First-principles data

r2SCAN+rVV10 predicts that Pnma PbCl2(001) on Pnma CsPbBr3(010) has a separation work of 0.337 J/m^2, a shortest film–substrate distance of 2.99 angstrom and an interfacial dipole shift of -0.156 eV. r2SCAN+rVV10 predicts that Fm-3m NaCl(100) on Pna21 ZnCl2(010) has a separation work of 0.271 J/m^2, a shortest film–substrate distance of 2.30 angstrom and an interfacial dipole shift of -1.33 eV. r2SCAN+rVV10 predicts that a film of W(110) [Im-3m] on HoMg(110) [Pm-3m] has a separation work of 3.32 J/m^2, a shortest film–substrate distance of 2.79 angstrom and a contact potential difference Φ(W) − Φ(HoMg) of 1.32 eV. r2SCAN+rVV10 gives a film of YGe(001) [Cmcm] on ZrMo2(100) [Fd-3m] a separation work of 2.99 J/m^2, a shortest film–substrate distance of 2.42 angstrom and a contact potential difference Φ(YGe) − Φ(ZrMo2) of -0.651 eV.